Calculations on the band of the bend of OH bonded to Si (mixed with the Si-O stretch of OH bonded to Si; motion of the slab's own bonds; 2 modes per cell) at the reacting site before the step O-HfI3* + H2O → O-HfI2(OH)* + HI (earlier: HfI4 binds at O-H and loses I as HI) on Q³ α-cristobalite SiO2(101) surface (4.9 SiOH nm⁻²) (cell covering 1.6 square nanometres) with r2SCAN+rVV10 yield a share of the named motion in the band of 61 %.